Computed values

Within DFT (r2SCAN), Cu at the Σ5 (210)[001] symmetric tilt grain boundary in bcc Mo (one solute atom per 0.89 nm²) (remark: this method missed its lab check) is found to have a solute segregation energy to the lowest-energy site from a substitutional site in bulk Mo (negative if bound) of -1.05 eV.